Ta2NbWS8 (space group P3m1), neutral vacant niobium site, 48-atom supercell by r2SCAN+rVV10 → mean outward shift of the defect site's first shell of neighbours 0.059 Å, largest shift of a host atom 0.071 Å
In7AlP6As2 (space group R3m), neutral vacant phosphorus site (site 6 of 6), 48-atom supercell by r2SCAN meta-GGA → mean outward shift of the defect site's first shell of neighbours -0.305 Å, largest shift of a host atom 0.620 Å